First-principles data

the aqueous cleavage of the Si-N bond of SiF3-N(CH3)SiH3 (a cluster model of SiCN) by F⁻, 3 further explicit waters, etchant at 1 mol/L, associative path; PBE0-D3(BJ)/SMD//B3LYP-D4 (remark: this method missed its lab check; the change with temperature is unreliable; ωB97M-V's Si-N barriers are far below those from measured etch rates); base-10 logarithm of the per-bond Eyring rate in s⁻¹ at 80 °C and an etchant concentration of 1 mol L⁻¹: 5.7
hexagonal niobium diboride (NbB<sub>2</sub>) [P6/mmm, hexagonal], V_B–F complex, F at a site neighboring 1 B; DFT (r2SCAN) (remark: the real crystal is probably full of vacancies, unlike this ideal one; rough, from a coarse k-mesh); relaxation volume ΔV<sub>rel</sub>: 7.6 Å³
a-InGaZnO (In:Ga:Zn = 3:2:1), O atom (bonded to 1 In and 2 Ga; 3.09 Å from the defect) at an O vacancy holding one H (charge +1; as H on metal; the missing O was bonded to 2 In, 1 Ga and 1 Zn; nearest metals Ga at 1.9 Å, Zn at 2.1 Å, In at 2.3 Å, In at 2.7 Å and In at 3.2 Å); LAK on r2SCAN geometries (remark: such values missed their lab check; a learned potential made the glass); ¹⁷O quadrupolar coupling constant C_Q: 5.52 MHz
zinc-blende silicon carbide, Fe at the Si position (Fe<sub>Si</sub>), 3C polytype, q = -1, S = 5/2, ~T<sub>d</sub>; PBEsol on HSE06 geometries; combined contribution of all carbon atoms to the net spin magnetisation: 1.08 electrons; combined contribution of all iron atoms to the net spin magnetisation: 3.40 electrons; combined contribution of all silicon atoms to the net spin magnetisation: 0.52 electrons
amorphous indium-gallium oxide (2:1 In:Ga), O atom (bonded to 2 In and 2 Ga at 1.89 to 2.42 Å), quenched sample no. 8, free of defects; r2SCAN with semicore states (remark: such values missed their lab check; a learned potential made the glass); ¹⁷O quadrupolar coupling constant C_Q: 2.42 MHz
an O vacancy with added NH near the interface of SiO2 on the polar faces of 4H-SiC, 0.7 Å into the amorphous SiO2 from interface 2, the C face, (000-1), of 4H-SiC against SiO2; hybrid DFT (HSE06) (remark: one site in one model; its rebonding leaves an atom further out short of a bond); net magnetic moment (spin only) in charge state -1: 1 μB; highest Hirshfeld atomic spin density, on C, q = -1: 0.54 μB
Si2Cl6 adsorbed on Si-terminated IrSi(011) (axes b < a < c) precovered with 3.8 PF3 per nm², in-plane cell area 1.57 nm²; rev-vdW-DF2; length of the Cl–Si bond in the adsorbed state: 2.05 Å; Si-Si bond length of the adsorbed species: 2.35 Å
wurtzite aluminum nitride, Pt at the Al position (Pt<sub>Al</sub>), charge -2, spin 1/2, about C1 symmetry, nucleus: N with 3 Al at 1.81 to 1.85 Å and 1 Pt at 2.17 Å, 2.17 Å from the atom with the most spin; PBEsol on HSE06 geometries; a<sub>iso</sub>(¹⁴N): 9.80 MHz; ¹⁴N dipolar HFCC A<sub>dip</sub> (A∥ = A<sub>iso</sub> + 2A_dip): 5.56 MHz; ¹⁴N quadrupole coupling constant e²qQ/h: 2.17 MHz; local spin population from Voronoi analysis: 0.112 electrons
amorphous In-Ga-Zn oxide (In:Ga:Zn = 2:1:3), Zn atom (bonded to 4 O; to 5 O without the defect; 2.28 Å from the defect) at an O vacancy (charge +2; the missing O was bonded to 2 In and 1 Zn; nearest metals Zn at 2.3 Å, In at 2.3 Å, In at 2.8 Å, In at 3.1 Å and In at 3.2 Å); DFT (r2SCAN) (remark: such values missed their lab check; a learned potential made the glass); electric quadrupole interaction constant C_Q(⁶⁷Zn): 32.2 MHz; EFG tensor asymmetry: 0.61
interstitial H near the interface of pseudomorphic Ge on Si(001), d = 5.8 Å into Ge, interface 1, q = +1: bonded to 2 Ge, q = -1: bonded to 1 Ge, E<sub>F</sub> at VBM of Ge, referenced to H<sub>2</sub> molecules; HISS (remark: one site in one model; a charge may be bound only by the small cell; not checked against measurements); E<sub>f</sub> (q = 0): 2.13 eV
InGaZnO4 (R3m) with Y on 11.1% of the In sites (1.4×10²¹ cm⁻³), crystal with Ga and Zn in separate layers, periodic array of neutral dopants, at the undoped r2SCAN lattice, no spin-orbit coupling; HSE06 on r2SCAN geometries (remark: not checked against measurements); conduction electron group velocity as a fraction of the undoped band's at the filling level for one electron per dopant atom, corrected for folding by the dopant superlattice: 1; conduction-band unfolding weight at the nominal Fermi energy for one electron per impurity: 96 %; Y contribution to the conduction band at the energy reached by filling it with one electron per dopant: 0.7 %; percentage contribution of the replaced atom to the undoped conduction band, at the level it would fill to if each dopant gave one electron: 2.9 %
monoclinic ZrO2 [P21/c], Ta on Zr's site next to Y on Zr's site, charge +1, spin 1/2, about C1 symmetry, nucleus: Zr with 7 O at 2.03 to 2.34 Å, 2.17 Å from the atom with the most spin; hybrid DFT (HSE06) (remark: the isotropic part is numerically unsure by about 3 MHz; the isotropic part lacks core polarization); ⁹¹Zr isotropic hyperfine coupling constant: 11.6 MHz
a-InGaZnO (In:Ga:Zn = 1:1:4), Zn atom (bonded to 4 O; 4.00 Å from the defect) at an O vacancy with one H 4.2 Å away (charge -1; as H on metal; the missing O was bonded to 1 In and 3 Zn; the metals nearest to the vacant site are Ga at 1.5 Å, In at 1.8 Å, Zn at 2.5 Å, Zn at 2.6 Å and Zn at 3.3 Å); HSE06 on r2SCAN geometries (remark: such values missed their lab check; a learned potential made the glass; metals trap two of the electrons, and in HSE06 such forms are almost never as stable as charge +1); electric quadrupole interaction constant C_Q(⁶⁷Zn): 16.3 MHz
aqueous [Mo(C6H5O7)(H2O)3], octahedral, quartet, ligand bound by 1 alcohol O and 2 carboxyl O, protonated at carboxyl O; ligand, in any protonation state: citrate; ωB97M-V/SMD//B3LYP-D4 with no outer waters; Wiberg index of the Mo–O_alc bond to the ligand: 0.57; Mo–O(carboxyl) Wiberg bond index: 0.47; smallest Wiberg bond order among the Mo–OH2 bonds: 0.28; highest Wiberg bond index (WBI) between Mo and a coordinated water molecule: 0.30
tetragonal titanium trialuminide (TiAl<sub>3</sub>) [I4/mmm, tetragonal], Br interstitial (Br<sub>i</sub>), minimum-energy Br_Al kick-out configuration, Br adjacent to 6 Al and 3 Ti, Al host atoms displaced from lattice sites, Br delivered from HBr with release of H<sub>2</sub>; r2SCAN+rVV10 on rescaled r2SCAN geometries (remark: not checked against measurements); solution energy E<sub>sol</sub> excluding zero-point energy: 5.03 eV; zero-point-corrected dissolution energy (zero-point term from r²SCAN): 5.03 eV
single adatom of W on Cu(100) with one quarter of its top-layer sites taken by Mg; transition-state theory on PBEsol with r2SCAN+rVV10's prefactor (remark: not checked against measurements; the adatom is metastable, as it's lower once it enters or rearranges the surface; functionals disagree on its spin; the added element's arrangement is assumed); per-path rate constant for hopping in the lowest-barrier direction at 25 °C: 0.00032 s⁻¹; per-path rate constant for hopping in the lowest-barrier direction at 100 °C: 0.52 s⁻¹; per-path rate constant for hopping in the lowest-barrier direction at 250 °C: 2400 s⁻¹; per-path rate constant for hopping in the lowest-barrier direction at 400 °C: 250000 s⁻¹
Ru(10-10) with 1.1 Cl/nm² on the terrace, etch step *RuCl2 + *Cl → RuCl3(g) (the Ru is an adatom, and takes Cl from the terrace), surface area of 0.92 nm² per cell; r2SCAN+rVV10 (remark: not checked against measurements; its electronic state is in doubt; r2SCAN+rVV10's magnetism here may be an artefact); reaction energy excluding product desorption: 0.35 eV
am-InGaZnO<sub>4</sub>, O atom (bonded to 1 In, 1 Ga and 1 Zn; to 1 In, 1 Ga and 2 Zn without the defect; 2.33 Å from the defect) at an O vacancy with one H 2.3 Å away (charge -1; as H on metal; the missing O was bonded to 3 In and 1 Ga; the metals nearest to the vacant site are In at 1.9 Å, In at 1.9 Å, Ga at 2.1 Å, In at 2.6 Å and Ga at 3.6 Å); DFT (r2SCAN) (remark: such values missed their lab check; a learned potential made the glass; it may ionize in a larger cell; metals trap two of the electrons, and in HSE06 such forms are almost never as stable as charge +1); ¹⁷O quadrupolar coupling constant C_Q: 4.40 MHz; EFG tensor asymmetry: 0.41
ZB gallium arsenide, defect pair of the Li interstitial and a Ga-on-As antisite defect (Li<sub>i</sub>–Ga<sub>As</sub>), charge -1, C3v symmetry, local vibrational mode: the highest of 3, mainly a stretch of Ga-Li; RPBE at r2SCAN's lattice; ω<sub>harm</sub> (64-site cell, 1 k-point): 416 cm⁻¹
amorphous indium-gallium oxide (3:1 In:Ga), In atom (bonded to 6 O at 2.05 to 2.45 Å), quenched sample no. 7, free of defects; r2SCAN with semicore states (remark: such values missed their lab check, which had only other elements; a learned potential made the glass); ¹¹⁵In nuclear quadrupole coupling constant (C_Q): -256 MHz
Co [Fm-3m], in tension along [100], other stresses relaxed; DFT-PBEsol (remark: past the first instability in PBEsol); true stress at 15% tensile strain: 28.9 GPa; true stress at 17.5% tensile strain: 32.4 GPa; true stress at 20% tensile strain: 35.2 GPa; true stress at 22.5% tensile strain: 37.7 GPa; true stress at 25% tensile strain: 39.2 GPa; true stress at 27.5% tensile strain: 39.7 GPa
A-lanthanum oxide, defect pair of an O vacancy and Zr at the La position (V<sub>O</sub>–Zr<sub>La</sub>), charge -2, spin 3/2, on the O site with 4 La at a mean 2.39 Å, about C3v symmetry, nucleus: La with 6 O at 2.39 to 2.99 Å, with the most spin, mean of 3 alike; hybrid DFT (HSE06) (remark: hardly checked against measurements for such a metal; the orbital term is left out, and may be large; the isotropic part lacks core polarization); smallest-magnitude principal value of the HFC tensor A(¹³⁹La): 56.6 MHz; middle eigenvalue of the ¹³⁹La hyperfine interaction tensor (ordered by absolute value): 62.3 MHz; largest-magnitude principal value of the ¹³⁹La hyperfine tensor: 76.6 MHz
SiCl2I adsorbed on Si/Ti-terminated Ti5Si3(0001); rev-vdW-DF2 (remark: the program warned about an electronic state); shortest Cl–Ti bond length between adsorbate and surface: 2.63 Å; shortest Si–Ti bond length between adsorbate and surface: 2.58 Å; shortest I–Ti bond length between adsorbate and surface: 2.98 Å; longest Cl-Si bond length in the adsorbate: 2.17 Å; length of the Si–I bond in the adsorbed state: 2.56 Å
gas-phase dissociative electron attachment e⁻ + Co(vtms)(CO)(NO) → Co(vtms)(NO)⁻ + CO, vtms: vinyltrimethylsilane; PBE0-D3(BJ)//ωB97X-D3(BJ) (remark: not checked against measurements); thermochemical threshold at 0 K: 0.64 eV
the reaction CH2CHCH2O* + O* → CH2CHCHO* + OH* on Ni(111); optB88-vdW//rev-vdW-DF2 (remark: not checked against measurements); reaction energy E<sub>rxn</sub>, non-interacting separate adsorbates: -0.22 eV
H-covered NbN(100) at a coverage of 1.3 H atoms/nm², starting from the clean surface, reaction 1/2 H2(g) → H(surface), surface area of 0.78 nm² per cell; RPBE//r2SCAN+rVV10 (remark: not checked against measurements); ΔE<sub>r</sub> averaged over coverage from 0 to this value: 0.14 eV
rupture of the Si–N linkage of Si(OH)<sub>3</sub>–NHSi(NH<sub>2</sub>)<sub>3</sub> (a molecular model of silicon nitride) by HF and H<sub>3</sub>O⁺ acting together in water, associative mechanism, not the lowest pathway located, 3 additional explicit waters, preformed etchant complex at 1 mol/L; ωB97M-V/C-PCM//B3LYP-D4 (remark: this method missed its lab check; ωB97M-V's Si-N barriers are far below those from measured etch rates); Gibbs free energy of activation ΔG‡ at 25 °C for the greatest climb from the reactants or any previously reached minimum: 46.1 kJ mol⁻¹
amorphous C<sub>96</sub>H<sub>54</sub> (a-C:H, [H] = 36 at.%), reaction C=C + HBr → C(Br)-CH of one molecule with one C=C bond, at one 1.34 Å bond picked as typical, with the attacked C bonded to 1 H and 2 C, and the double bond's other C to 3 C at angles of 114° and 123° to the bond; PBE0-D3(BJ) on r2SCAN+rVV10 geometries (remark: the glass is a bond-switching model; the molecule is no longer intact at the start); calculated supercell band gap at Γ with the unreacted molecule nearby: 1.92 eV
atomic N adsorbed on GaN(0001), with three F for every four top Ga atoms, 0.95 adsorbates per nm²; rev-vdW-DF2//r2SCAN+rVV10 (remark: not checked against measurements; the slab has an unscreened polarization field; a bond of the surface opens); adsorption energy E<sub>ads</sub> (negative = exothermic): -2.24 eV; ΔE<sub>ads</sub> relative to ½ N<sub>2</sub>(g): 2.92 eV
monoclinic HfO2 [P21/c], In on Hf's site next to N on O's site, charge +3, spin 1/2, on the O site with 3 Hf at a mean 2.08 Å, about C1 symmetry, nucleus: In with 6 O at 2.07 to 2.26 Å, part of the defect, 2.93 Å from the atom with the most spin; hybrid DFT (HSE06) (remark: the isotropic part lacks core polarization); ¹¹⁵In HFC tensor principal value closest to zero: -6.30 MHz; intermediate-magnitude principal value of the ¹¹⁵In hyperfine tensor: -7.45 MHz; largest-magnitude principal value of the ¹¹⁵In hyperfine tensor: -8.00 MHz
F-covered Rh(111) at a coverage of 16.1 F atoms/nm², starting from the clean surface, reaction HF(g) → F(surface) + 1/2 H2(g), surface area of 0.75 nm² per cell; RPBE//r2SCAN+rVV10 (remark: r2SCAN+rVV10 missed its lab check; a rebuilt layer, which a real surface needn't reach; r2SCAN+rVV10's magnetism here may be an artefact); ΔE<sub>r</sub> averaged over coverage from 0 to this value: 0.86 eV
gas-phase dissociative electron attachment e⁻ + MoCpBr2 → MoBr2⁻ + Cp; CCSD(T)//ωB97X-D3(BJ) (remark: not checked against measurements); thermochemical threshold at 0 K: 1.34 eV